Computed values

1. AlGa3P3As (Amm2): PET-OMat-S (machine-learned potential) energy of mixing from Ga4P3As and Al4P3As in the Amm2 structure -3.286 meV/atom
2. (1 1 0) rock-salt LiCl surface, 3.6 Å film: DFT (PBE) ionization energy 7.04 eV
3. Cs2NF, (100) film, about 7 Å thick (on the ordered crystal's own axes), with Na for the outermost Cs: DFT (PBEsol) calculated band gap 0.00 eV
4. MnCoPb (P63/mmc): PET-OMat-S (machine-learned potential) (remark: without LO-TO splitting) highest zone-center phonon 211 cm⁻¹
5. monoclinic HfO2 (P21/c), (010) surface, 7.8 Å film: PBE0@PBE ionization energy 5.39 eV
6. spinel ZnGa$_{2}$O$_{4}$ (Fd$\bar{3}$m): HSE06 hybrid DFT calculated widest gap near the Fermi level 4.350 eV, calculated gap between filled and empty levels 4.350 eV
7. Al2In3P3Sb2 (Cm): DFT (PBE) electron effective mass 0.06 electron masses
8. beta-Si3N4 (P63/m), neutral N interstitial, 28-atom cell: DFT (PBE) largest shift of a host atom 0.803 Å
9. Janus PtSSe, two-dimensional structure, 5 layers: DFT-LDA density of states within about 0.2 eV of the Fermi level 0.169 states/eV per atom
10. (1 1 0) CoAuAgGa surface (P4mm), 4.1 Å film: DFT (PBEsol) work function 4.70 eV
11. TaNbRu$_{2}$ (P4/mmm): DFT (PBE) elastic constant C33 341.6 GPa, elastic constant C44 71.49 GPa, Poisson's ratio (Hill average) 0.340, longitudinal speed of sound in a polycrystal 5.304 km/s, transverse speed of sound in a polycrystal 2.611 km/s, elastic Debye temperature 345.8 K
12. Hf$_{2}$SSe$_{2}$Te (P3m1), Sb substitutional on Te, 1 in 4: r2SCAN+rVV10 density of states within about 0.4 eV of the Fermi level 0.367 states/eV per atom